Calculated properties

With DFT (r2SCAN), we obtain for hexagonal N4Ta3Ti (space group #187) (using the TiMo3N4 cell parameters) a ρ_ab (phonon-limited, 300 K) of 26.17 μΩ cm, a phonon contribution to the c-axis resistivity at room temperature of 261.5 μΩ cm, an electron-phonon interaction constant lambda of 0.511 and an electron mean free path λ (300 K) of 5.100 nm.